Computed values

| Compound | Space group | Theory | Calculated excess of the least direct gap over the band gap, by the optimally tuned hybrid [eV] |
|---|---|---|---|
| Cs₂Si₂O₃S₂ | Cmc2₁ | an optimally tuned hybrid (PBE-based, with a spin-orbit correction) | 0.00 |
| Zn₂CaN₂ | P-3m1 | an optimally tuned hybrid (PBE-based, with a spin-orbit correction) | 0.00 |
| CaSbO2Cl | P21/m | an optimally tuned hybrid (PBE-based, with a spin-orbit correction) | 0.50 |
| PbNa₂I₄ | I4/mmm | an optimally tuned hybrid (PBE-based, with a spin-orbit correction) | 0.00 |